crystal  space group  system  functional  remark  result
rubidium cadmium hydride (Rb$_{3}$CdH$_{5}$)  No. 140  under biaxial strain of +2.4% in the (001) plane  PET-MAD-S 1.6 (machine-learned potential)  -  volume 21.8 Å3/atom
strontium silver selenide (SrAg$_{2}$Se$_{2}$)  No. 164  -  DFT-r2SCAN  -  harmonic average of the effective mass of holes over crystal directions 0.309 mₑ
BaOCl  No. 12  -  DD-r2SCANH  -  calculated electronic band gap 6.23 eV
BSe  No. 166  under biaxial strain of -0.8% in the (0001) plane  evGW0@r2SCAN  doubtful: the cell may not be fully relaxed  calculated E$_{g}$ (direct) 4.306 eV